DFT results

## polar orthorhombic HfO2 (Pca21), Mg replacing Hf, total magnetic moment 0 μB for q = 0 and 1 μB for q = -1
DFT-HSE06 results
remark: one charge is never the lowest (negative U); such values missed their lab check
lattice relaxation energy in charge state -1, starting from the relaxed structure of charge state 0: 4.25 eV

## 4H-CSi, Si–F complex (Si_C–F_i), quasi-cubic C site, spin moment 0 μB in charge state +3 and 1 μB in charge state +2
DD-r2SCAN results
remark: one charge is never the lowest (negative U); such values missed their lab check
lattice relaxation energy in charge state +3, starting from the relaxed structure of charge state +2: 1.52 eV
electron–phonon coupling strength (Huang–Rhys factor) in charge state +3, from the geometry of charge state +2: 31
1D effective phonon energy ħΩ, charge +3, +3/+2 CCD: 47 meV
1D effective phonon energy ħΩ, charge +2, +3/+2 CCD: 39 meV

## alpha-Al2O3 (R-3c), As replacing Al, total magnetic moment 0 μB for q = +2 and 1 μB for q = +1
DFT-r2SCAN results
remark: one charge is never the lowest (negative U); such values missed their lab check
lattice relaxation energy in charge state +2, starting from the relaxed structure of charge state +1: 1.82 eV
electron–phonon coupling strength (Huang–Rhys factor) in charge state +2, from the geometry of charge state +1: 24
1D effective phonon energy ħΩ, charge +2, +2/+1 CCD: 71 meV
lattice relaxation energy in charge state +1, starting from the relaxed structure of charge state +2: 2.05 eV
electron–phonon coupling strength (Huang–Rhys factor) in charge state +1, from the geometry of charge state +2: 28
1D effective phonon energy ħΩ, charge +1, +2/+1 CCD: 68 meV

## low quartz (O2Si), Zr–Zr complex (Zr_Si–Zr_Si), net magnetization 0 μB (q = 0), 1 μB (q = -1), metastable geometry for q = 0
HISS results
remark: the same atoms are lower as another defect; the pair isn't bound at some charges; such values missed their lab check
lattice relaxation energy in charge state 0, starting from the relaxed structure of charge state -1: 1.98 eV
electron–phonon coupling strength (Huang–Rhys factor) in charge state 0, from the geometry of charge state -1: 74
1D effective phonon energy ħΩ, charge 0, 0/-1 CCD: 23 meV
lattice relaxation energy in charge state -1, starting from the relaxed structure of charge state 0: 1.88 eV
electron–phonon coupling strength (Huang–Rhys factor) in charge state -1, from the geometry of charge state 0: 54
1D effective phonon energy ħΩ, charge -1, 0/-1 CCD: 30 meV

## diamond cubic Si (Fd-3m), Ge on Si's site next to Pt on Si's site, net spin 0 μB at charge 0 and 1 μB at charge -1
DD-r2SCAN results
remark: the spin is unsure; the pair isn't bound at some charges; such values missed their lab check
lattice relaxation energy in charge state 0, starting from the relaxed structure of charge state -1: 0.13 eV
electron–phonon coupling strength (Huang–Rhys factor) in charge state 0, from the geometry of charge state -1: 9.2
1D effective phonon energy ħΩ, charge 0, 0/-1 CCD: 14 meV
lattice relaxation energy in charge state -1, starting from the relaxed structure of charge state 0: 0.13 eV
electron–phonon coupling strength (Huang–Rhys factor) in charge state -1, from the geometry of charge state 0: 12
1D effective phonon energy ħΩ, charge -1, 0/-1 CCD: 11 meV

## GaInO4Zn (P2/m), Hf–F complex (Hf_In–F_i), with an ordered cation distribution, In sublattice site surrounded by 6 O at 2.19 Å on average, net spin moment 1 μB when the charge is +1 and 0 μB when it is 0, in a metastable geometry when it is +1
DD-r2SCAN results
remark: such values missed their lab check
lattice relaxation energy in charge state 0, starting from the relaxed structure of charge state +1: 2.09 eV